| crystal | space group | theory | remark | result |
|---|---|---|---|---|
| ordered CaS0.25Se0.75 | P4/mmm, #123 | SCAN | doubtful: it includes the strain energy of another functional's geometry | E_form -2.32 eV per atom |
| AuNiSb | F-43m, #216 | LDA | - | mean atomic volume 17.5 A^3/atom |
| In2TeSeH2 | P-6m2, #187 | LDA | - | N(E) within ~0.2 eV of EF 0.342 states/eV per atom |
| VHgBr4 | C2/m, #12 | r2SCAN+D3(BJ) | not the ground state | magnetic moment 0.50 Bohr magnetons per atom |